Computed values

We ran the RPA on parting layers (on PBEsol's orbitals, with r2SCAN+rVV10's spacing and relaxation) on lead sulphide [Cmcm] and found that its exfoliation energy by the RPA is 27.4 meV/Å².